r²SCAN+rVV10 with HSE06 band edges run on Ti2AlC(0001)/rhombohedral Ga2O3(01-12) (remark: this method failed a lab check: a barrier's change between two metals on one substrate) finished: ΦBn = 0.24 eV, ΦBp = 4.40 eV
r²SCAN with HSE06 band edges run on HfW2/diamond(100) interface (remark: this method failed its lab check) finished: ΦBn = 3.95 eV, ΦBp = 1.34 eV
r²SCAN+rVV10 with HSE06 band edges run on P-6m2 TaN(10-11) on P-3m1 Ag2BaS2(0001) (remark: this method failed a lab check: a barrier's change between two metals on one substrate) finished: ΦBn = -0.05 eV, ΦBp = 2.04 eV
r²SCAN+rVV10 with HSE06 band edges run on SrAg5(0001)/SiO2(101) (P4_12_12) (remark: this method failed a lab check: a barrier's change between two metals on one substrate) finished: ΦBn = 2.74 eV, ΦBp = 4.82 eV
r²SCAN+rVV10 with HSE06 band edges run on CaTiO3(001)/NiAl(110) interface finished: ΦBn = 0.03 eV
r²SCAN+rVV10 with HSE06 band edges run on Ti2InN(0001)/AgAlS2(110) (remark: this method failed a lab check: a barrier's change between two metals on one substrate) finished: ΦBn = 1.00 eV, ΦBp = 2.20 eV
r²SCAN+rVV10 with HSE06 band edges run on Fm-3m LaBi(100) on P-4m2 InGaP2(112) [zincblende (110)] (remark: this method failed a lab check: a barrier's change between two metals on one substrate) finished: ΦBn = 0.76 eV, ΦBp = 1.02 eV
r²SCAN+rVV10 with HSE06 band edges run on TiS2 contact to 1L-PtS2 (remark: this method failed a lab check: a barrier's change between two contacts, against spectra) finished: ΦBn = 1.522 eV, ΦBp = 1.128 eV
r²SCAN with HSE06 band edges run on Lu3Si5/AlN(0001) interface (remark: this method failed its lab check) finished: ΦBn = 2.65 eV, ΦBp = 2.96 eV
r²SCAN with HSE06 band edges run on ZrNi/GaN(000-1) interface (remark: this method failed its lab check) finished: ΦBn = 0.13 eV, ΦBp = 3.02 eV
r²SCAN+rVV10 with HSE06 band edges run on monolayer GaS on TiC(100) (remark: this method failed a lab check: a barrier's change between two contacts, against spectra) finished: ΦBn = 0.695 eV, ΦBp = 2.58 eV
r²SCAN with HSE06 band edges run on YCo3/ZnO(000-1) interface (remark: this method failed its lab check) finished: ΦBn = -0.04 eV, ΦBp = 2.53 eV